{"formula": "SnWS2Te2", "sg": "P3m1", "xc": "hybrid DFT (HSE06)", "remark": "doubtful: it includes the strain energy of another functional's geometry", "formation energy per atom [eV/atom]": -0.16}
{"formula": "RbKBr2F2", "sg": "Cmcm", "case": "+3% biaxial strain in the (100) plane", "xc": "DFT (PBEsol)", "computed band gap E_g [eV]": 1.96}